Within HSE06, carbon at the nitrogen position complexed with beryllium at the boron position in h-boron nitride (at the measured lattice, charge 0, spin 1, about C2v symmetry, nucleus: N with 2 B at 1.41 to 1.42 Å and 1 Be at 1.51 Å, 2.75 Å from the atom with the most spin, mean of 2 alike) (remark: the ground state is unsure) is found to have an isotropic ¹⁴N hyperfine coupling a of 3.51 MHz, an axial ¹⁴N hyperfine coupling b (A∥ = a + 2b) of 1.24 MHz, a quadrupole coupling eQVzz/h of ¹⁴N of -1.70 MHz, a field-gradient asymmetry η of 0.07, a net spin on the atom (in its Voronoi cell) of 0.041 electrons and a net s spin on the atom (in its PAW sphere) of 0.003 electrons.